RPA@r²SCAN predicts that monoclinic Cu<sub>3</sub>AgSb<sub>4</sub> (Cm) (remark: doubtful: it includes the strain energy of another functional's geometry) has a mixing energy relative to AgSb and CuSb in the Cmcm structure of 24.33 meV/atom.